First-principles data

Calculations on Ca2FeTaO6 (P4/mmm) (on the lattice of Pb2FeTaO6) with PBE yield a net magnetic moment μ of 0.38 μB per atom.